[rev-vdW-DF2] PdS2O5 [C2/c], +1.2% biaxial strain in the (010) plane: longest distance from S to its first shell of neighbours = 1.700 Å, strain normal to the (010) plane = -1.442 %
[CHGNet 0.3.0 (machine-learned potential)] CsNpCuS3 [Cmcm], +2% [010] uniaxial strain: energy relative to the unstrained cell = 0.601 meV/atom, uniaxial stress, positive in tension = 0.391 GPa